1. LiSrCuCl3F3 [P1]: r2SCAN+D4 (remark: not the ground state) formation energy -2.27 eV/atom
2. hexagonal MnCoGe [P63/mmc]: r2SCAN meta-GGA formation energy -0.20 eV/atom
3. Mg3PtSi3Ge2 [P-62m]: HSE06 hybrid DFT formation energy -0.18 eV/atom
4. CaAg3Si2 [P6/mmm]: PET-OMat-S (machine-learned potential) formation energy -0.05 eV/atom
5. LuCuSn [P63/mmc]: BEEF-vdW formation energy -0.44 eV/atom
6. Ca2LaAlN [P4/mmm]: PET-MAD-S 1.6 (machine-learned potential) formation energy -0.79 eV/atom
7. MgZr3N [Pm-3m]: DFT (PBEsol) formation energy -0.81 eV/atom
8. MgMoO4 [C2/c]: DFT (PBEsol) formation energy -2.27 eV/atom [measured: MgMoO4 (C2/m): formation enthalpy = -1401.2 kJ/mol (298 K)]
9. Mg2Zn3O5 [I-4m2]: r2SCAN meta-GGA formation energy -2.15 eV/atom
10. GaAl2P2As [I-4m2]: PBEsol+D3(BJ) formation energy -0.40 eV/atom
11. PtAg2Cu3 [P2/m]: r2SCAN meta-GGA formation energy 0.01 eV/atom
12. W2IrRu [Cmmm]: rSCAN (remark: doubtful: it includes the strain energy of another functional's geometry) formation energy -0.11 eV/atom
13. AgBGeO4 [I-4]: MS2 (remark: doubtful: it includes the strain energy of another functional's geometry) formation energy -1.51 eV/atom
14. Ta5W [P4/mmm]: MACE-MPA-0 (machine-learned potential) formation energy -0.03 eV/atom
15. LiMgTlF4 [I4mm]: SevenNet-l3i5 (machine-learned potential) formation energy -2.78 eV/atom
16. ordered Cs0.75Rb0.25Cl [Cmmm]: WC (remark: doubtful: it includes the strain energy of another functional's geometry) formation energy -2.01 eV/atom
17. CaMg3Te4 [P-43m]: DFT (PBEsol) formation energy -0.93 eV/atom
18. La3FeRu2Co6 [C2/m]: DFT (PBEsol) (remark: doubtful: it relaxed to a cell whose proportions differ from the given one's by over 8%) formation energy 0.01 eV/atom
19. Ga6N2P2SbAs [P1]: PET-MAD-S 1.6 (machine-learned potential) formation energy -0.28 eV/atom
20. Ruddlesden–Popper antiperovskite Li7O2Br3: DFT-LDA (remark: doubtful: it includes the strain energy of another functional's geometry) formation energy -1.96 eV/atom
21. W6PtGa [Pm-3]: OFR2 formation energy 0.01 eV/atom
22. Ba3As2P4N8O6 [P-1]: r2SCAN meta-GGA formation energy -1.52 eV/atom
23. RbKSeS [P3m1]: DFT (PBEsol) formation energy -0.92 eV/atom
24. Hg6SSe2Te3 [Pm]: BEEF-vdW (remark: doubtful: it includes the strain energy of another functional's geometry) formation energy -0.02 eV/atom